DFT results

Ir3Si (iridium silicide) [No. 62] was studied in r2SCAN meta-GGA, where its E_f equals -0.31 eV/atom. When Ir3Si (I4/mcm) is measured, the formation enthalpy is -0.398 eV/atom (298 K).